Computed values

At the r²SCAN with HSE06 band edges level, Be on Nb's site in B-Nb2O5 [C2/c] (in the growth that favours it most, with chemical potentials relative to the elements of -4.85 eV for Be and -7.36 eV for Nb) (remark: not checked against measurements) shows an E_f(q = +3, EF = E_VBM) of 0.67 eV, an E_f(q = +2, EF = E_VBM) of 1.72 eV, an E_f(q = +1, EF = E_VBM) of 2.85 eV, an E_f(q = 0, EF = E_VBM) of 4.27 eV, an E_f(q = -2, EF = E_VBM) of 8.60 eV and an E_f(q = -3, EF = E_VBM) of 9.89 eV.

According to r²SCAN with HSE06 band edges, the Rh_Al defect in Ga3AlP4 [P-43m] (ordered alloy, under the most favorable growth conditions for the defect, Δμ_Rh = -1.3 eV and Δμ_Al = -1.03 eV relative to the elemental phases) (remark: an unsure finite-size correction; not checked against measurements) has an E_f(q = -4, EF = E_VBM) of 11.03 eV.